Calculated properties

Within rev-vdW-DF2//r2SCAN+rVV10, the reaction O(surface) + F2(g) → 2 F(surface) + 1/2 O2(g) on reorganized form of the bare monoclinic HfO₂ (001) facet after removal of 11.4 O/nm² and addition of 2 F in place of each (1.05 nm² supercell) (remark: not checked against measurements; a rebuilt layer, which a real surface needn't reach) is found to have a mean energy change of the reaction on going from zero to this coverage of -4.71 eV.
Within rev-vdW-DF2, CH2CHC(O)CHCHCHC adsorbed on Rh(111) is found to have a q_Bader(ads) of -0.81 e, an adsorption-induced work function change at a coverage of one adsorbate per 1.01 nm² of -0.86 eV and a highest harmonic vibrational frequency of the adsorbate of 3046 cm-1.
Experiment gives Cu (fcc, Fm-3m) a vacancy formation energy of 1.31 eV (positron annihilation). A V_Cu⁰ center in cubic copper in Fm3̄m, cubic was studied in RPBE on rescaled r2SCAN geometries (remark: not checked against measurements), where its energy of formation equals 0.95 eV.
interstitial H near the interface of Si3N4 on the polar faces of Al0.25Ga0.75N (5.8 Å into the Al0.25Ga0.75N from interface 2, the N face, (000-1), of Al0.25Ga0.75N against Si3N4, bonded to 1 N at charge +1, bonded to 3 Al at charge -1) was studied in TASK (remark: one site in one model; its depth differs with its charge; the same calculation in HSE06 missed its lab check), where its +1/-1 CTL relative to the Al₀.₂₅Ga₀.₇₅N VBM equals 2.74 eV.